Calculated properties

When inward diffusive transport of N at the mixed Al–Rh termination of RhAl(110) (weakest-bound N_ads of 4 per cell (5.3 atoms nm⁻²), starting in the first 2.15 Å below the surface and ending 2.15–4.3 Å below it, both at minimum-energy sites, coadsorbates staying on the surface) is calculated with BEEF-vdW on rescaled rev-vdW-DF2 geometries (remark: not checked against measurements; not the effective barrier, as the route passes a lower minimum that would trap the atom), the energy of the saddle point relative to the starting site, without zero-point energy is 1.67 eV.
We ran rev-vdW-DF2 on the reaction Rh(acac)3(g) + 69/2 O3(g) → Rh(s) + 15 CO2(g) + 69/2 O2(g) + 21/2 H2O(g) (acac: acetylacetonate) (remark: this method missed its lab check, putting depositions too far uphill) and found that its reaction energy (electronic) is -115.92 eV, its free energy change of the reaction at 200 °C, 1 bar of each gas is -132.51 eV, its free energy change of the reaction at 300 °C, 1 bar of each gas is -136.05 eV and its free energy change of the reaction at 400 °C, 1 bar of each gas is -139.50 eV.
We ran ωB97M-V/SMD//B3LYP-D4 on the aqueous cleavage of the Si-As bond of SiF3-AsH2 (a cluster model of arsenic-doped silicon) by water (pure water, 3 explicit water molecules added, via the associative pathway) (remark: this method missed its lab check) and found that its Gibbs free energy of the reactant complex relative to the separated reactants at 25 °C is 28.6 kJ/mol, its Gibbs free energy at 25 °C of adduct intermediate Int1 referenced to the infinitely separated reactants is 18.7 kJ/mol, its Gibbs free energy change from the separated reactants to the second intermediate, an adduct, at 25 °C is 20.6 kJ/mol, its free-energy change from the separated reactants to the third transition state at 25 °C (breaking of the Si-As bond and transfer of 2 H) is 55.5 kJ/mol and its G(product complex) − G(separated reactants) at 25 °C is -54.8 kJ/mol.
When the etch step *InF3 + *O + HF(g) + HF(g) → *InF3-F + *O-H + HF(g) (HF splitting its H-F bond over InF3 and O, with a second HF as the proton's relay) on fluorinated bixbyite In2O3(111), with 10.1 F per nm² (at a site with one In that starts bonded to O at 2.09, O at 2.17, O at 2.29, F at 2.11, F at 2.16 and F at 2.24 Å, 1.78 nm² cell) is calculated with r2SCAN+rVV10 (remark: a surface atom is also pulled from its site; one edge is a state of the slab's back; the surface has many forms, and lower ones may exist), the calculated thin-slab band gap including surface states after the reaction step and removal of any gaseous product is 1.55 eV.
We ran r2SCAN on a Ga atom (bonded to 4 O; 3.76 Å from the defect) at an O vacancy (charge +2; the missing O was bonded to 3 Ga; nearest metals Ga at 2.2 Å, Ga at 2.6 Å, Ga at 2.6 Å, Ga at 3.1 Å and Ga at 3.2 Å) in In-Ga-O in the amorphous phase (In:Ga at. ratio 1:2) (remark: such values missed their lab check; a learned potential made the glass; includes a lasting rearrangement of the glass) and found that its ⁷¹Ga quadrupole coupling C_Q (eQV_zz/h) is -9.9 MHz and its electric-field-gradient (EFG) asymmetry η is 0.55.
We ran PBEsol ΔSCF on r2SCAN geometries on the sulfur–lithium complex (S_{N}–Li_{Ga}) in alpha-gallium nitride (charge -1, atom: S with 1 Li at 2.22 Å and 3 Ga at 2.22 to 2.23 Å, part of the defect) (remark: such values missed their lab check, which had only other elements) and found that its S 2p core-level binding energy shift relative to substitutional S on the N site in charge state +1 is -1.31 eV.
When HI(ads) → H(ads) + I(ads) on Al3Ti(110) (Al termination) with 6.4 I nm⁻² preadsorbed (1.4 nm² surface supercell) is calculated with r2SCAN+rVV10//rev-vdW-DF2 (remark: the same calculation in rev-vdW-DF2 missed its lab check on clean surfaces' barriers; the layer has a lower arrangement that the search missed), the forward barrier E_a,fwd, referenced to the adsorbed reactant is 0.72 eV, the transition-state energy referenced to the vapor-phase reactant is 0.42 eV and the difference in gas-referenced transition-state energy between the covered and clean surfaces (covered − clean) is 0.71 eV.
When barium replacing hafnium in ordered Hf0.5Zr0.5O2 in P-1 (ordered phase of the alloy, optimal growth conditions for incorporation, chemical potentials of -5.74 eV (Ba) and -9.21 eV (Hf) relative to their elemental references) is calculated with r2SCAN with HSE06 band edges (remark: not converged with the cell's size; not checked against measurements), the defect formation energy of the 0 charge state for E_F at the valence band edge is 5.74 eV, the defect formation energy of the -2 charge state for E_F at the valence band edge is 8.64 eV and the defect formation energy with E_F halfway between the VBM and CBM is 3.26 eV.
We ran r2SCAN+rVV10 on the reaction Ca-O + H2 → Ca-H + H-O of one molecule with one Ca-O bond in amorphous CaMgSi2O6 (at one 2.24 Å bond picked for a low transition state, with the attacked Ca bonded to 5 O, and the leaving O to 1 Si, 1 Mg and 1 Ca at angles of 99° and 107° to the bond, at the transition state) (remark: a learned potential made the glass; other bonds change too; the attacked bond doesn't fully break) and found that its ν_imag (rest of the glass frozen) is 273 cm^-1, its distance of the departing oxygen atom from the attacked calcium atom is 2.47 Å, its Ca–H attack distance (target atom to the attacking atom of the molecule) is 2.16 Å, its distance between the attacking H of the molecule and the transferred H is 1.37 Å and its distance d(O–H) between the leaving and transferred atoms is 1.05 Å.
We ran ωB97X-D3(BJ) on the gas-phase ligand-exchange reaction RuCl4 + Zn(C2H5)2 → Ru(C2H5)Cl3 + Zn(C2H5)Cl (remark: a ground state's spin is unsure) and found that its new Ru–C bond length in the first product is 1.98 Å, its Mayer bond index for the Ru-C bond formed in the first product is 1.07 and its charge on Ru in the first product from Hirshfeld population analysis is 0.50 e.
When Co(CH2CHCH2)(CO)3 adsorbed on Si-terminated CoSi2(111) precovered with 6.1 Co per nm² (1.49 nm² cell) is calculated with r2SCAN+rVV10//rev-vdW-DF2 (remark: the same calculation in rev-vdW-DF2 missed its lab check on clean surfaces; a bond is so stretched that an adsorbate may be little more than its pieces; may include the slab's own magnetism), the surface binding energy of the adsorbate, E_b (negative if bound) is -2.99 eV.
When a Ga dangling bond (backed by three N) with added H near the interface of Si3N4 on GaN(1-100) (0.6 Å into the GaN from interface 1) is calculated with r2SCAN (remark: one site in one model; a metastable level in HSE06; a lower structure may be missing; the carrier is trapped on other atoms nearby; the same calculation in HSE06 missed its lab check), the +1/0 CTL relative to the GaN VBM is 0.75 eV.
When cobalt replacing bismuth in α-bismuth selenide is calculated with r2SCAN+rVV10 (remark: this charge state isn't settled), the distance between Co and its nearest neighbor Se in the 0 charge state is 2.45 Å and the off-center displacement of Co (charge state 0) is 0.34 Å.
When interstitial N in MgZn3Se4 in P-43m (an ordered alloy) is calculated with r2SCAN (remark: the spin is unsure; a lower state may be missing), the no. of unpaired e⁻ (charge +1) is 2, the no. of unpaired e⁻ (charge 0) is 1, the no. of unpaired e⁻ (charge -1) is 0.0, the N site-projected magnetic moment inside the PAW augmentation sphere, defect charge +1 is 0.64 μB and the N site-projected magnetic moment inside the PAW augmentation sphere, defect charge 0 is 0.51 μB.
We ran PBEsol ΔSCF on r2SCAN+rVV10 geometries on a C atom (in C2H5O; bonded to 2 H, O and C) of reacted EtOH (split into C2H5O (on Al) and H (on O)) on pristine am-Al2O3 surface (coverage 0.90 × 10¹⁴ cm⁻²) (remark: not checked against measurements; one small patch, and a learned potential made the glass; other products may be lower) and found that its core-level C 1s binding-energy shift relative to C bonded to 2 H, O and C in gaseous EtOH is -0.59 eV.
We ran G0W0@ωB97X-D3(BJ)//ωB97X-D3(BJ) on gaseous SnMe3(OCH2CF3) (name: trimethyl(2,2,2-trifluoroethoxo)tin) (remark: not checked against measurements) and found that its ionisation energy of occupied level 20, counted from the highest, degenerate levels grouped is 24.4 eV, its ionisation energy of occupied level 21, counted from the highest, degenerate levels grouped is 30.5 eV, its ionisation energy of occupied level 22, counted from the highest, degenerate levels grouped is 38.0 eV and its ionisation energy of occupied level 23, counted from the highest, degenerate levels grouped is 40.6 eV.
We ran r2SCAN on a near-interface C dangling bond with three Si back-bonds at SiO2 on both polar faces of 4H-SiC, in model 2 (0.8 Å into the 4H-SiC from interface 2, the C face, (000-1), of 4H-SiC against SiO2, total charge 0, reaction: C• + H2 → C-H + H) (remark: one path at one site in one model; the start is hardly a minimum; only H's modes are counted; the same calculation in HSE06 missed its lab check) and found that its ZPE correction to E_a,fwd with ordinary hydrogen (protium) is -0.094 eV, its zero-point vibrational energy (ZPVE) correction to the forward barrier height, deuterium case is -0.067 eV, its ZPVE correction to the reverse reaction barrier with H is -0.063 eV, its zero-point vibrational energy correction to the reverse activation barrier, deuterium isotope is -0.044 eV, its ZPE correction to ΔE_rxn with ordinary hydrogen (protium) is -0.031 eV and its ΔE_ZPE (reaction, D) is -0.022 eV.
We ran harmonic transition-state theory on rev-vdW-DF2 on Al–CH3CH(CH2)CH3 bond cleavage in Al(CH3CH(CH2)CH3)* to give Al* + CH3CH(CH2)CH3* on the Al-terminated (10-11) surface of Ni2Al3 (remark: this method missed its lab check on barriers) and found that its lg(k_fwd/s⁻¹) at 200 °C is 3.9, its lg(k_fwd/s⁻¹) at 300 °C is 5.4, its lg(k_fwd/s⁻¹) at 400 °C is 6.6 and its 300 °C reverse rate constant per site at unit coverages, log10(k/s⁻¹) is 3.1.
When a C atom (in C5H8O2; bonded to 3 H and C; one of 2 alike) of reacted acetylacetone (enol) (turned into C6H11O2 (with CH3 from the slab, on Si)) on amorphous SiO2 terminated with 2.1 OSiMe3 and 2.1 OH per nm² (coverage 0.69 × 10¹⁴ cm⁻²) is calculated with PBEsol ΔSCF on r2SCAN+rVV10 geometries (remark: not checked against measurements; one small patch, and a learned potential made the glass; the surface is metastable, as it has a lower form; other products may be lower), the ΔBE(C 1s) relative to the C bonded to 3 H and C in gaseous acacH, average of 2 such atoms is -1.61 eV.
We ran r2SCAN on HSE06 geometries on Fe on Ga's site next to Mg on Ga's site in beta-Ga2O3 in C2/m (charge 0, spin 2, on the Ga site with 6 O at a mean 2.00 Å and the Ga site with 6 O at a mean 2.00 Å, about C1 symmetry, nucleus: Mg with 6 O at 1.99 to 2.16 Å, part of the defect, 3.05 Å from the atom with the most spin) and found that its magnesium-25 quadrupole coupling constant eQV_zz/h is 7.40 MHz and its net unpaired spin inside the atomic Voronoi polyhedron is 0.004 electrons.
When an O atom (neighbours Ga at 2.04 Å (which has 5 O), In at 2.15 Å (6 O), In at 2.18 Å (6 O), In at 2.22 Å (6 O)) in In-Ga-O in the amorphous phase (In:Ga at. ratio 3:1) (pristine structure from quench run 5, 1 eV line broadening, absolute energy scale set by the measured peak of ZnO) is calculated with LAK with a full core hole on r2SCAN geometries (remark: not checked against measurements; a learned potential made the glass), the σ_peak (O K-edge absorption, 1st of 3 peaks) is 1.13 Mb, the oxygen K-edge photoabsorption cross section at peak 2 of 3 is 0.56 Mb and the O K-edge absorption cross section at the 3rd of 3 peaks is 0.79 Mb.
When a shorted capacitor of polar (Pca21) Hf0.5Zr0.5O2 (001) between Ta-ended TaN(111) electrodes (8 cation planes thick, ordered alloy, rock-salt TaN strained to fit the film, abrupt single-domain model, polarization counted from cubic fluorite, with 1 O removed for each outermost cation at its top interface, at the bottom electrode) is calculated with LDA on r2SCAN+rVV10 geometries (remark: the same calculation in r2SCAN+rVV10 missed its lab check; an electrode reconstructed; includes any change in the interface's bonding), the change in the interfacial barrier E_C − E_F on ferroelectric switching (P away from minus toward the electrode) is -0.84 eV.
When the sodium–nitrogen complex (Na_{Mg}–N_{O}) in magnesium oxide (MgO) in Fm-3m (charge +4, Cs symmetry, atom: the defect's N, with 3 O, 3 Mg and 1 Na as neighbours) is calculated with r2SCAN, the Einstein wavenumber ν̃_E in the stiffest direction with the remaining atoms held fixed is 824 cm^-1, the Einstein wavenumber along the intermediate principal axis (all other atoms fixed) is 651 cm^-1 and the lowest vibrational wavenumber from the single-atom partial Hessian (all other atoms frozen) is 630 cm^-1.
We ran r2SCAN on an O atom (bonded to 3 Ga; 2.24 Å from the defect) at interstitial H (charge -1; as a hydroxyl; nearest metals Ga at 2.5 Å, In at 2.7 Å, In at 3.0 Å, Ga at 3.1 Å and Zn at 3.1 Å) in amorphous mixed oxide of indium, gallium and zinc in the atomic proportions 1:2:1 (remark: such values missed their lab check; a learned potential made the glass; it may ionize in a larger cell; metals trap two of the electrons, and in HSE06 such forms are almost never as stable as charge +1) and found that its ¹⁷O quadrupolar coupling constant C_Q is 3.30 MHz and its electric-field-gradient (EFG) asymmetry η is 0.80.
When the vacancy–beryllium complex (v_{As}–Be_{Ga}) in zinc-blende gallium arsenide (charge -1, spin 1/2, about Cs symmetry, nucleus: Ga with 4 As at 2.45 to 2.46 Å, 4.13 Å from the atom with the most spin, mean of 2 alike) is calculated with DD-PBE0 on HSE06 geometries (remark: this charge is never the stable one), the net unpaired spin inside the atomic Voronoi polyhedron is 0.028 electrons.
We ran HSE06 on scandium replacing lanthanum in hexagonal lanthanum oxide (charge +1, spin 1/2, about Cs symmetry, nucleus: La with 7 O at 2.30 to 2.74 Å, 2.74 Å from the atom with the most spin) (remark: the isotropic part lacks core polarization) and found that its isotropic HFCC for lanthanum-139 is -13.8 MHz and its axial component T of the ¹³⁹La A-tensor (A∥ = a_iso + 2T) is 19.7 MHz.
When R3m InGaZnO4 with 25% of the Zn atoms replaced by Ti (3.1×10²¹ cm⁻³) (layered Ga/Zn ordering, periodically repeated neutral impurities of C_s symmetry, r2SCAN lattice of the pure host crystal, spin-orbit coupling not included) is calculated with HSE06 on r2SCAN geometries (remark: not checked against measurements; another form is close in energy, and other methods may prefer it), the Fermi velocity relative to that of the undoped band, corrected for supercell zone folding is 1.04, the spectral weight of the unfolded band at the Fermi surface is 96 %, the contribution of titanium orbitals to the band on the Fermi surface (FS) is 1.7 % and the site-projected band weight at the Fermi surface (replaced atom, before doping) is 2.0 %.
We ran r2SCAN+rVV10 on a metal–ferroelectric–metal stack (P4mm PbZr0.5Ti0.5O3 (001) film, TiC (001) electrodes, short-circuited) (16 cation planes thick, ending in (Zr,Ti)O2 below and PbO above, ordered alloy, rock-salt TiC strained to fit the film, abrupt single-domain model, polarized toward the top interface, at the interface that the polarization points away from) (remark: not checked against measurements; the electrode is strained by up to 7.7%) and found that its areal density of O(film)–Ti(electrode) contacts is 12.6 per nm², its closest O(film)···Ti(electrode) contact is 2.00 Å, its mean separation of film O and electrode Ti atoms in contact across the interface is 2.01 Å, its areal density of Zr(film)–C(electrode) contacts is 3.1 per nm², its closest Zr(film)···C(electrode) contact is 2.47 Å and its mean separation of film Zr and electrode C atoms in contact across the interface is 2.47 Å.
When the ligand transfer F* + SiCl4 → Cl* + SiFCl3, which hands Cl to a top In atom (originally bonded to 6 F) on InF3(01-12) (surface unit cell of 1.17 nm²) is calculated with RPBE//r2SCAN+rVV10 (remark: r2SCAN+rVV10 missed its lab check on barriers; a more strongly bound state lies off this path), the overall barrier height with desorption, max(E_j − E_i) for state j after state i is 0.91 eV.
We ran r2SCAN ΔSCF on r2SCAN+rVV10 geometries on a Ru atom (bonded to H and 6 C, and to 2 Si and Ni of the surface) of intact adsorbed Ru(EtCp)2 on clean (010)-oriented NiSi surface (Pnma convention, b shorter than a and c) (coverage 0.44 × 10¹⁴ cm⁻²) (remark: its lab check passed, but had no case like this; the thin slab distorts; the surface is metastable, as it has a lower form; partly dissociated, with a bond stretched by over 18%; its calibration, in a metal, may not carry over; less sure for a transition metal in a compound) and found that its Ru 3d5/2 binding energy (referenced to the Fermi level, calibrated to one measured line) is 280.06 eV.
We ran r2SCAN on an O atom (bonded to 3 In and 1 Ga; 3.58 Å from the defect) at interstitial H (charge +1; as a hydroxyl; nearest metals Ga at 2.2 Å, Zn at 2.4 Å, Zn at 2.6 Å, Ga at 2.9 Å and In at 2.9 Å) in amorphous mixed oxide of indium, gallium and zinc in the atomic proportions 2:1:3 (remark: not checked against measurements; a learned potential made the glass; without the cell's charged background, about 0.2 eV higher per unit of positive charge; with the core hole its sign may differ) and found that its initial-state contribution to the O 1s binding energy shift from the average over O atoms in the defect-free film is 0.29 eV and its initial-state O 1s core-level shift (CLS) from the same atom's binding energy in the pristine structure is 0.11 eV.
When a Ga atom (bonded to 5 O; 3.18 Å from the defect) at an O vacancy with one H 6.0 Å away (charge -1; as H on metal; the missing O was bonded to 1 In and 2 Ga; the metals nearest to the vacant site are In at 2.0 Å, Zn at 2.3 Å, Ga at 2.5 Å, Ga at 3.0 Å and In at 3.1 Å) in amorphous mixed oxide of indium, gallium and zinc in the atomic proportions 2:3:1 is calculated with HSE06 on r2SCAN geometries (remark: such values missed their lab check; a learned potential made the glass; it may ionize in a larger cell; metals trap two of the electrons, and in HSE06 such forms are almost never as stable as charge +1; the sign means little, as η is near 1), the ⁷¹Ga quadrupole coupling C_Q (eQV_zz/h) is 17.6 MHz.